First-principles data

tetragonal MnZn$_{3}$Se$_{4}$ [P$\bar{4}$2m] was studied in r²SCAN, where its magnetic moment per atom equals 0.0 μ_B/atom. tetragonal MoFe$_{2}$ScN [P4/mmm] was studied in TM, where its magnetic moment per atom equals 0.0 μ_B/atom. rhombohedral TiO$_{3}$ [R$\bar{3}$c] (with the lattice vectors of IrO$_{3}$) was studied in vdW-DF (remark: doubtful: a missing or small moment may come from starting with too little spin, or none), where its magnetic moment per atom equals 0.0 μ_B/atom. Within HSEsol, rhombohedral NiF3 [R-3c] is found to have a magnetic moment per atom of 0.2 μ_B/atom. Within GGA-PBEsol, cubic Ba$_{2}$CrNbO$_{6}$ [Fm$\bar{3}$m] (remark: not the ground state) is found to have a magnetic moment per atom of 0.3 μ_B/atom. Within HSE, tetragonal Rb$_{2}$MnGeS$_{4}$ [I$\bar{4}$2m] is found to have a magnetic moment per atom of 0.0 μ_B/atom. Within WC, CaMnCr4Se8 [F-43m] is found to have a magnetic moment per atom of 1.2 μ_B/atom. tetragonal PtNi$_{2}$Zn [I$\bar{4}$m2] was studied in r2SCAN+rVV10, where its magnetic moment per atom equals 0.4 μ_B/atom. Within r2SCAN+rVV10, hexagonal HfVS$_{2}$Te$_{2}$ [P$\bar{6}$m2] (with the lattice vectors of HfMoS$_{2}$Te$_{2}$) is found to have a magnetic moment per atom of 0.2 μ_B/atom. rhombohedral Mg$_{2}$Co$_{3}$Ga [R$\bar{3}$m] ((0001)-plane biaxial strain: -2%) was studied in r²SCAN, where its magnetic moment per atom equals 0.7 μ_B/atom. Within DFT-LDA, cubic VFeCoAl [F$\bar{4}$3m] is found to have a magnetic moment per atom of 0.2 μ_B/atom. Within rVV10, cubic MgYFe$_{4}$ [F$\bar{4}$3m] is found to have a magnetic moment per atom of 1.2 μ_B/atom.